Simulation summary

r²SCAN run on Cs₅Bi₂ (R-3m, No. 166) finished: net magnetization = 0.00 μB/atom
r²SCAN run on hafnium nitride (HfN) (P6₃/mmc, No. 194) finished: net magnetization = 0.00 μB/atom
r²SCAN run on HgCdSeS (I2₁2₁2₁, No. 24) finished: net magnetization = 0.00 μB/atom
r²SCAN run on Ti2Si (I4/mmm) finished: net magnetization = 0.00 μB/atom
r²SCAN run on Ti₂MoIr (Fm-3m, No. 225) finished: net magnetization = 0.00 μB/atom
r2SCAN+U run on SrLaNiRuO₆ (Pc, No. 7) finished: net magnetization = 0.00 μB/atom
r2SCAN+rVV10 run on K₂Pd₃S₄ (Fddd, No. 70) finished: net magnetization = 0.00 μB/atom
r²SCAN run on Y₃Te₂ (R-3m, No. 166) (remark: the magnetic order is undecided) finished: net magnetization = 0.00 μB/atom